Task: estimate the DFT-PBEsol result for cubic BiAgCs2Cl6.
Answer: calculated widest gap near the Fermi level 1.597 eV and calculated gap between filled and empty levels 1.597 eV
In the lab, it shows a band gap of 2.8 eV (indirect).

Q: What does HISS give for a scandium substitutional on barium in BaLiP (P-6m2) (1-in-8 replacement)?
A: The calculated widest gap near the Fermi level is 1.230 eV, the calculated gap between filled and empty levels is 0.000 eV, the net spin moment of the cell is 1 μB and the largest spin moment on one atom is 0.382 μB.

Task: estimate the HSEsol result for I substituting for Br in a sheet of C3NH5Br (1 in 4).
Answer: calculated widest gap near the Fermi level 4.529 eV and calculated gap between filled and empty levels 4.529 eV

Q: What does GW (G0W0@r2SCAN) give for a neutral silicon-site vacancy in Mg2SiTe4 (I-42m) (56-site supercell)?
A: The calculated widest gap near the Fermi level is 1.940 eV and the calculated gap between filled and empty levels is 1.940 eV.

Q: What does DFT-HSE06 give for ordered Ga1.5Al1.5NP2 (Pm)?
A: The calculated widest gap near the Fermi level is 1.082 eV and the calculated gap between filled and empty levels is 1.082 eV.

Q: What does r2SCAN+D3(BJ)-ATM give for ordered W0.25Mo0.75Se1.5Te0.5 (P-6m2)?
A: The calculated widest gap near the Fermi level is 0.589 eV and the calculated gap between filled and empty levels is 0.589 eV.

Q: What does DD-RSH-CAM give for neutral titanium on the silver site (site 2 of 2) in TiAg2K2Se4 (C222) (36-site supercell) (remark: doubtful)?
A: The calculated widest gap near the Fermi level is 3.020 eV, the calculated gap between filled and empty levels is 3.020 eV, the net spin moment of the cell is 1 μB and the largest spin moment on one atom is 0.810 μB.

Q: What does DFT-HSE06 give for neutral hydrogen at an interstitial site in BiNa2Cs (R-3m) (32-site supercell)?
A: The calculated widest gap near the Fermi level is 0.542 eV and the calculated gap between filled and empty levels is 0.000 eV.